Calculated properties

zinc blende GaN co-doped with 4.17% Be and 4.17% Si on the cation sites (fully relaxed, single Ga₄₄Be₂Si₂N₄₈ SQS) was studied in HSE06 on r²SCAN+rVV10 geometries (remark: this method missed its lab check), where its calculated energy band gap (counting any defect levels) equals 3.1 eV.
AlN with dual cation substitution by Zn (16.7%) and Ge (16.7%) in the layered-hexagonal (h-BN-type) phase, layers held planar (fully relaxed, single Al₃₂Zn₈Ge₈N₄₈ SQS) was studied in HSE06 on r²SCAN+rVV10 geometries (remark: this method missed its lab check), where its calculated energy band gap (counting any defect levels) equals 2.5 eV.